formula, space group, system, theory, calculated E_gap [eV]
Hg2Zn3SSe4, "R3m, No. 160", -, r2SCANh, 0.83
Pd2CuSn4, R-3m, +1% biaxial strain in the (11-20) plane, WC, 0.00